Calculated properties

- ZnLiNaSe2 in C2/m, no. 12, (0 1 0)-oriented surface, 6.1 Å film: HSE12+SOC calculated smallest direct gap 2.329 eV